At the DFT (r2SCAN) level, Cu3AsS4 (I-42m, No. 121) (under uniaxial strain of +1% in the [100] direction) shows a density of states within about 0.2 eV of the Fermi level of 0.078 states/eV per atom, an energy relative to the unstrained cell of 0.351 meV/atom and a uniaxial stress, positive in tension of 0.596 GPa.
According to PET-OMat-S (machine-learned potential), Ni5Mo (P-62m, No. 189) has a volume of 11.5 Å³ per atom.
At the DFT (LDA) level, ordered Mg0.5Zn0.5S0.5Se0.5 (R3m, No. 160) ((10-10) biaxial strain, ε∥ = -2.4%, ε⊥ = 0) shows an energy relative to the unstrained cell of 12.13 meV/atom and a mean in-plane stress, positive in tension of -3.811 GPa.
According to DFT (r2SCAN), TlLiCs2Cl6 (Fm-3m, No. 225) ((001) biaxial strain, ε∥ = +1.5%, ε⊥ = 0) has a mean distance to the nearest neighbour of 2.832 Å, a shortest distance from Li to its first shell of neighbours of 2.600 Å and a longest distance from Li to its first shell of neighbours of 2.683 Å.